First-principles data

PbS2O7 (P-1) was studied in r²SCAN+rVV10, where its signed distance to the hull of all other phases (positive above) equals -3 meV/atom. Within r2SCAN meta-GGA, CoSbSe (Pmn21) is found to have an atomic volume of 18.6 Å³ per atom.